Calculated properties

formula; symmetry; case; theory; remark; result
Si(100)-p(2×2) with tilted dimers and no adsorbates; -; reaction HfCp(NMe2)3 → Hf(C5H5)(NMe2)2* + NMe2* (dissociative adsorption), 1.18 nm² supercell; HSE06-D3(BJ)//r2SCAN+rVV10; "r2SCAN+rVV10 missed its lab check on barriers; a barrierless path may exist; a higher saddle may lie on the way; a lower path may exist; the saddle covers only a later part of the step; the saddle covers only part of the step"; reverse barrier 0.68 eV
aluminum nitride (AlN); -; C_N, charge state +5, C relaxed off-center, resembling an interstitial–vacancy pair; DFT-PBEsol; -; "distance from C to Al (the 3rd to 4th nearest Al among the neighbors of C and of its starting site) 3.03 Å; stretching force constant between C and Al (the 3rd to 4th nearest Al among the neighbors of C and of its starting site) -0.4 eV/Å²; distance from C to Al (the 5th nearest Al among the neighbors of C and of its starting site) 4.26 Å; stretching force constant between C and Al (the 5th nearest Al among the neighbors of C and of its starting site) 0.2 eV/Å²"
diamond(100)-(2×1), with one H on each dimer atom, after adsorbing 2.0 O per nm²; -; 1.01 nm² supercell; rev-vdW-DF2//r2SCAN+rVV10; "a rebuilt layer, which a real surface needn't reach; r2SCAN+rVV10 missed its lab check on level shifts"; shift of the vacuum level from the unmodified surface (against the potential deep in the slab) 0.31 eV
amorphous In-Ga-Zn-O (In:Ga:Zn = 3:2:1); -; "O atom (bonded to 2 In and 1 Ga; 2.99 Å from the defect) at an O vacancy holding one H (charge -1; as H on metal; the missing O was bonded to 1 In, 1 Ga and 2 Zn; nearest metals Ga at 1.8 Å, Zn at 2.1 Å, In at 2.4 Å, Zn at 2.7 Å and Ga at 3.2 Å)"; DFT (r2SCAN); "not checked against measurements; a learned potential made the glass; it may ionize in a larger cell; metals trap two of the electrons, and in HSE06 such forms are almost never as stable as charge +1; without the cell's charged background, about 0.2 eV higher per unit of positive charge; with the core hole its sign may differ"; "initial-state O 1s binding-energy shift (relative to its element's mean in the defect-free film) -0.17 eV; initial-state O 1s binding-energy shift (relative to the same atom without the defect) 0.31 eV"
fluorite calcium fluoride; -; Y_Ca-O_F, charge 0, atom: O with 1 Y at 2.09 Å and 3 Ca at 2.30 Å, part of the defect; PBEsol ΔSCF on r2SCAN geometries; such values missed their lab check; core-level O 1s binding-energy shift (relative to O on F's site at charge -1) 1.25 eV
Si₀.₅Ge₀.₅(100)-(2 × 1) with singly H-capped dimer atoms and 1.6 × 10¹⁴ cm⁻² of added O; -; recoil ejection of SiH from the surface, outward-normal kick to SiH (2× Si-Ge, 1× Si-O surface bonds, Si at −1.36 Å relative to the highest atom), 1.22 nm² cell area, 0 K, one trajectory, 11.69 eV recoil; r2SCAN molecular dynamics; -; "rise of the SiH (at 6.11 fs) 0.53 Å; rise of the SiH (at 12.92 fs) 1.06 Å; rise of the SiH (at 19.96 fs) 1.51 Å; rise of the SiH (at 30.08 fs) 2.03 Å; rise of the SiH (at 42.14 fs) 2.53 Å; rise of the SiH (at 56.86 fs) 3.03 Å"
gas-phase formation of VCl₃I and HCl from VCl₄ and HI by protonolysis; -; -; r2SCAN-D4//ωB97X-D3(BJ); the same calculation in ωB97M-V missed its lab check on transition metals' reaction enthalpies; reaction enthalpy at 298 K 1.8 kJ/mol
additional B atom in a-TaN; -; no ZPVE, mean of per-cell values; DFT (r2SCAN); "not checked against measurements; for H in metallic glasses such barriers are mostly above the measured ones; a learned potential made the glass"; activation energy of permeation (per atom, from α-rhombohedral B) 2.69 eV
bare Ir(111); -; Hf atom (bonded to 3 N and C, and to 2 Ir of the surface) of intact adsorbed HfCp(NMe2)3, coverage 0.98 per nm²; RPBE ΔSCF on r2SCAN+rVV10 geometries; "its lab check passed, but had no case like this; partly dissociated, with a bond stretched by over 18%; its calibration, in a metal, may not carry over; less sure for a transition metal in a compound"; core-level Hf 4f7/2 binding energy (from the Fermi level, calibrated to one measured line) 15.09 eV
N diffusion along the coincidence interface of Mo(110) with Ru(0001); -; matched at 15:16 surface cells, rotated by 24.7°, Ru strained by 3% and 0.9%; RPBE; "the same calculation in r2SCAN missed its lab check; an idealized interface"; segregation energy from its most stable site in bulk Mo (negative if bound) -0.77 eV
monoclinic gallium(III) oxide; -; Hᵢ-Li_Ga, at the Ga site with 4 O neighbors (average distance 1.84 Å), spin moment 1 μB in the 0 charge state and 0 μB in the -1 charge state; DD-r2SCAN; such values missed their lab check; emission width at 0 K (electron capture at charge 0) 0.63 eV
pristine molybdenum (110) substrate; -; "C atom (bonded to H and 2 C, and to Mo of the surface; C-C 1.47 Å, C-surface Mo 2.25 Å; one of 2 alike) of intact adsorbed (benzene)(1,3-cyclohexadiene)ruthenium, θ = 0.89 nm⁻²"; r2SCAN ΔSCF on r2SCAN+rVV10 geometries; "not checked against measurements; partly dissociated, with a bond stretched by over 18%"; "core-level C 1s binding-energy shift (relative to C bonded to H, 2 C and Ru in gaseous Ru(C6H6)(chd), a mean over 6 such atoms, after adding the adsorbate-free surface's work function) -1.93 eV; initial-state part of the C 1s shift (relative to C bonded to H, 2 C and Ru in gaseous Ru(C6H6)(chd), a mean over 6 such atoms, after adding the adsorbate-free surface's work function) 0.51 eV; final-state (screening) part of the C 1s shift (relative to C bonded to H, 2 C and Ru in gaseous Ru(C6H6)(chd), a mean over 6 such atoms, after adding the adsorbate-free surface's work function) -2.44 eV"
pristine (110) surface of rutile TiO₂; -; ordered monolayer of the phosphonic acid C2H7O3P (R-PO(OH)2 → RPO3H* + H*, R = ethyl, H* on a surface anion), 5.23 molecules/nm², 2 per cell; rev-vdW-DF2; "sensitive to the slab's thickness; not every molecule is bonded to the surface; a proton has passed between the heads, so the equation gives their average form"; "mean number of bonds to the surface 1 per molecule; mean bond length from the molecule's O to the surface's Ti 1.95 Å"
O₃ on hydroxyl-covered monoclinic ZrO₂ (1̄11) with μ1-OH, bridging OH and H₂O densities of 2.3, 2.3 and 2.3 nm⁻², respectively; -; non-dissociative adsorption, θ = 0.75 nm⁻²; r2SCAN+rVV10; -; "net Bader charge on the adsorbate -0.25 e; vacuum level shift on adsorption -0.10 eV"
H interstitial in amorphous In-Ga-Zn-O (In:Ga:Zn = 1:4:1); -; EF at CBM, ½H₂ as reference state, 174-atom structure no. 8; HISS; "a learned potential made the glass; the activation energy is too high, to judge by measurements"; lowest formation energy plus long-range migration barrier (charge +1) 1.13 eV
single F adatom on uncoated GaAs(110); -; -; r2SCAN+rVV10; "this method missed its lab check on barriers; a lower route may have been missed"; hopping diffusion barrier in the second easiest direction 1.618 eV
gaseous InMe2(NMe3); -; name: dimethyl(trimethylamine)indium; binary-encounter-Bethe (BEB) theory on G0W0 levels//ωB97X-D3(BJ); not checked against measurements; "total electron-impact ionization cross section at 50 eV 22.5 Å²; total electron-impact ionization cross section at 70 eV 23.6 Å²; total electron-impact ionization cross section at 100 eV 22.8 Å²; total electron-impact ionization cross section at 200 eV 18.1 Å²; total electron-impact ionization cross section at 500 eV 10.7 Å²; total electron-impact ionization cross section at 1000 eV 6.50 Å²"
zinc blende Al₀.₇₅Sc₀.₂₅N with As on 2.08% of the anion sites; -; zero pressure, one Al₃₆Sc₁₂N₄₇As SQS; DFT (r2SCAN); not checked against measurements; lattice constant a 4.521 Å
PH₃ adsorbed on α-quartz SiO₂(101̄0) with 7.6 vicinal silanols per nm²; -; non-dissociative adsorption, θ = 0.76 nm⁻²; r2SCAN+rVV10; -; "net Bader charge on the adsorbate 0.07 e; vacuum level shift on adsorption -0.40 eV"
germanium (Ge); -; P_Ge-Al_Ge, at the measured lattice, charge 0, C3v symmetry, local vibrational mode: the highest of 3, shared by the defect's Al and P; RPBE; -; harmonic wavenumber (64-site cell, one k-point) 410 cm-1
ordered Hf₀.₅Zr₀.₅O₂; Pc, #7; Y_Hf-W_Hf, polar orthorhombic phase, Hf and Zr in alternate (001) planes, charge -1, spin 1, about C1 symmetry, nucleus: Zr with 7 O at 2.04 to 2.31 Å, 3.43 Å from the atom with the most spin; hybrid DFT (HSE06); "hardly checked against measurements for such a metal; the isotropic part is numerically unsure by about 3 MHz; the isotropic part lacks core polarization"; isotropic ⁹¹Zr hyperfine coupling a -5.32 MHz
reaction Ni(iPr-dad)2* → Ni(CH3CH(CH3)NCHCHNC(CH3)CH3)(iPr-dad)* + H* on Al/Ni-terminated NiAl(110) precovered with 21.9 Ni per nm²; -; 1.64 nm² cell, iPr-dad: 1,4-diisopropyl-1,4-diazabutadiene; harmonic transition-state theory on rev-vdW-DF2; "this method missed its lab check on clean surfaces' barriers; may be too fast, as any rise to the separated fragments isn't counted"; "log10 of the forward rate constant in s⁻¹ (200 °C) 7.5; log10 of the forward rate constant in s⁻¹ (300 °C) 8.5; log10 of the forward rate constant in s⁻¹ (400 °C) 9.2; log10 of the reaction probability per collision from the gas (300 °C) 0.0"
oxygen-deficient ferroelectric o-phase ZrO₂ (Pca2_1), uncompensated, O-site vacancy fraction 1.56%; -; biaxially strained (0%) (001) film, Zr₃₂O₆₃ cell, single-domain polarization reversal passing through the tetragonal phase; DFT (r2SCAN); "the same calculation in r2SCAN+rVV10 missed its lab check; real films switch at far lower fields"; "intrinsic coercive field from the path's steepest slope (forward) 10.2 MV/cm; intrinsic coercive field from the path's steepest slope (backward) 10.3 MV/cm"
amorphous gallium zinc oxide with an atomic Ga:Zn ratio of 5:1; -; O atom (bonded to 3 Ga at 1.89 to 1.96 Å) (the lower in coupling of 2 such), defect-free, melt-quenched sample 4; LAK on r2SCAN geometries; "such values missed their lab check; a learned potential made the glass"; quadrupole coupling C_Q of ¹⁷O 3.87 MHz